Calculated properties

formula, symmetry, method, result
Fr2CuCl5 (francium copper chloride), "I4mm, No. 107", r2SCAN+rVV10, Cu 3d orbital occupancy per atom 9.3; band center ε_3d − E_VBM of occupied Cu states -3.01 eV; Cl 3p orbital occupancy per atom 5.5; band center ε_3p − E_VBM of occupied Cl states -1.87 eV
LaNiRh, Imma, r²SCAN, volume-specific absorption cross-section σ_abs/V of a small sphere in H₂O (400–700 nm) 12 μm²/μm³; volume-specific absorption cross-section σ_abs/V of a small sphere in H₂O (700–1350 nm) 3.6 μm²/μm³